Calculated properties

With r²SCAN, we obtain for Lu on Hf's site in monoclinic HfO2 (space group P21/c) (charge -1) (remark: such values missed their lab check) an initial-state O 1s core-level binding-energy shift relative to the perfect crystal (single atom 2.1 Å from the defect center, lower value of the 2 inequivalent sites at that distance) of -0.59 eV, an initial-state ΔE_B(O 1s) w.r.t. perfect crystal (one atom at r = 2.1 Å from defect center, higher-valued of 2 site types at this r) of -0.50 eV, an initial-state O 1s BE shift vs. the perfect crystal (avg. of 2 atoms, 2.2 Å from defect center) of -0.44 eV, a mean O 1s BE shift vs. defect-free bulk in the initial-state approximation (2 atoms 2.3 Å from the defect centre, lower-valued of 2 groups at this distance) of -0.43 eV, an initial-state ΔE_B(O 1s) w.r.t. perfect crystal (one atom at r = 2.3 Å from defect center, higher-valued of 2 site types at this r) of -0.33 eV and an initial-state O 1s BE shift vs. pristine bulk (one atom, 3.6 Å from defect center) of -0.21 eV. With r²SCAN, we obtain for Ti in an interstitial position (Ti_{i}) in silicon carbodiimide nitride (space group Aea2) (remark: the spin is unsure; a lower state may be missing) a number of unpaired electrons in the -3 charge state of 1, a Ti site-projected magnetic moment inside the PAW augmentation sphere, defect charge +3 of 0.92 Bohr magnetons, a Ti site-projected magnetic moment inside the PAW augmentation sphere, defect charge +2 of 1.59 Bohr magnetons, a Ti site-projected magnetic moment inside the PAW augmentation sphere, defect charge +1 of 0.88 Bohr magnetons, a Ti site-projected magnetic moment inside the PAW augmentation sphere, defect charge -1 of 0.46 Bohr magnetons and a Ti site-projected magnetic moment inside the PAW augmentation sphere, defect charge -3 of 0.25 Bohr magnetons. Calculations on wurtzite ZnO doped with Ga (12.5% of cation sites), charge-compensated by cation vacancies (6.25% of cation sites) (stress-free, one quasi-random Zn39Ga6O48 cell, single domain) with PBEsol (remark: not checked against measurements) yield an e33 piezoelectric coefficient of 1.26 C m⁻², an e31 piezoelectric coefficient of -0.48 C m⁻², an e15 piezoelectric coefficient of -0.43 C m⁻² and an e31,f of -1.10 C m⁻². Calculations on Al in an interstitial position (Al_{i}) in zircon-type ZrSiO4 with G0W0 from r2SCAN + r2SCAN relaxation energies (remark: a lower state may be missing; an unsure finite-size correction; the host's gap may be too narrow; the carriers probably lie mostly on the host's atoms; not converged with the cell's size; not checked against measurements) yield a (+3/+1) transition level above the valence band of 5.15 eV.